Computed values

GGA-PBE gives ordered In₀.₃₇₅Ga₀.₆₂₅Sb (Pm) (-0.5% strain applied along the [001] axis) a distance from Ga to its farthest first-shell neighbor of 2.760 Å and a mean transverse strain ε_trans of 0.115 %.
r²SCAN predicts that ordered Ga₀.₄Al₀.₆Sb (Imm2) (biaxial ε_∥ = -0.75%, (100) plane) has a distance from Ga to its farthest first-shell neighbor of 2.660 Å and an out-of-plane strain normal to (100) of 0.443 %.
GGA-PBEsol predicts that InGaAlP₃ (Imm2) (biaxial ε_∥ = +2%, (001) plane) has a distance from Ga to its farthest first-shell neighbor of 2.402 Å and an out-of-plane strain normal to (001) of -2.088 %.
GGA-PBE gives InGa3N4 (Pm) (+2% uniaxial strain along [010]) a distance from Ga to its farthest first-shell neighbor of 2.031 Å and a mean transverse strain ε_trans of -0.485 %.
GGA-PBE gives In₅GaAs₆ (Pm) (biaxial ε_∥ = +1.5%, (010) plane) a distance from Ga to its farthest first-shell neighbor of 2.579 Å and an out-of-plane strain normal to (010) of -0.965 %.
r²SCAN predicts that In2GaTe2Se (Immm) (+1.5% uniaxial strain along [010]) has a distance from Ga to its farthest first-shell neighbor of 3.100 Å and a mean transverse strain ε_trans of -0.328 %.
GGA-PBE predicts that ordered Ga₀.₅Al₁.₅O₃ (Cm) (biaxial ε_∥ = +2%, (100) plane) has a distance from Ga to its farthest first-shell neighbor of 2.126 Å and an out-of-plane strain normal to (100) of -2.160 %.
r²SCAN gives Ga₂AlAsSb₂ (Imm2) (biaxial ε_∥ = -1%, (001) plane) a distance from Ga to its farthest first-shell neighbor of 2.622 Å and an out-of-plane strain normal to (001) of 0.903 %.
GGA-PBEsol predicts that La₂Ni₂GaAs (Imm2) (biaxial ε_∥ = +1.5%, (001) plane) has a distance from Ga to its farthest first-shell neighbor of 2.411 Å and an out-of-plane strain normal to (001) of -1.697 %.
GGA-PBEsol gives Cd₄CuGaO₆ (P2/m) (at a pressure of 1.5 GPa) a distance from Ga to its farthest first-shell neighbor of 1.917 Å and a relative volume change of -1.580 %.
GGA-PBE predicts that InGaS₃ (C2/m) (biaxial ε_∥ = -2%, (100) plane) has a distance from Ga to its farthest first-shell neighbor of 2.316 Å and an out-of-plane strain normal to (100) of 6.047 %.
GGA-PBE gives Ga (Cmce) (at a pressure of 4 GPa) a distance from Ga to its farthest first-shell neighbor of 2.756 Å and a relative volume change of -6.691 %.